1. InLaNSc₂ (P4/mmm, no. 123): TM (remark: doubtful: the cell and its end members may not have kept one structure) energy of mixing ΔE_mix (reference states: Sc₃InN and La₃InN, both in space group Pm3̄m) 148.7 meV/atom
2. InLa₂NSc (P4/mmm, no. 123): optB88-vdW (remark: doubtful: it includes the strain energy of another functional's geometry) energy of mixing ΔE_mix (reference states: Sc₃InN and La₃InN, both in space group Pm3̄m) 81.80 meV/atom